Computed values

At the r²SCAN with HSE06 band edges level, ScAg on GaN(000-1) (remark: this method failed its lab check) shows an n-type SBH of 0.65 eV and a p-type SBH of 2.50 eV.

At the r²SCAN+rVV10 with HSE06 band edges level, tetragonal Ta2Ni (101) on orthorhombic CaH2 (011) (remark: this method failed a lab check: a barrier's change between two metals on one substrate) shows an n-type SBH of 0.84 eV and a p-type SBH of 3.29 eV.

At the r²SCAN+rVV10 with HSE06 band edges level, Au(111) on LiF(110) (rock salt structure) shows an n-type SBH of 6.98 eV.

At the r²SCAN with hybrid band edges level, amorphous Hf0.9B0.1O1.95 on Si (remark: a learned potential made the glass; this method failed its lab check) shows a band offset CBM(insulator) − CBM(semiconductor) of 1.274 eV and a band offset VBM(semiconductor) − VBM(insulator) of 3.879 eV.

According to r²SCAN with HSE06 band edges, a Ni2Ga3/β-Ga2O3 (100) Schottky contact (remark: this method failed its lab check) has an n-type SBH of 0.28 eV and a p-type SBH of 3.91 eV.

According to r²SCAN with HSE06 band edges, TaC on AlN(0001) (remark: this method failed its lab check) has an n-type SBH of 1.85 eV and a p-type SBH of 3.76 eV.

At the r²SCAN with HSE06 band edges level, an Ir/AlGaAs2 (001) Schottky contact (remark: this method failed a lab check: a barrier's change between two contacts on one III–V crystal; this method failed a lab check: a barrier's change between two nitrides or other such compounds on Si or Ge) shows an n-type SBH of 1.00 eV and a p-type SBH of 0.74 eV.

According to r²SCAN with HSE06 band edges, a FeGe/AlGaN2 (0001) Schottky contact (remark: this method failed its lab check) has an n-type SBH of 1.34 eV and a p-type SBH of 2.84 eV.